ordered Al0.25Ga0.75As [Pm] was studied in PBE0@PBE, where its theoretical band gap equals 2.16 eV. When Al0.25Ga0.75As (alloy, F-43m) is measured, the band gap is 1.81 eV (film, 300 K, direct, reflectivity).

Within DFT-HSE06, Li2GeWO6 [P4/m] is found to have a theoretical band gap of 2.97 eV.

Within PW91, Fe5Co3Pt2 [P4/mmm] ((001) in-plane biaxial strain of -2%) is found to have a theoretical band gap of 0.00 eV.

BaPbSn2O6 [Amm2] ((001) in-plane biaxial strain of +1.6%) was studied in HSE06@PBE, where its theoretical band gap equals 1.97 eV.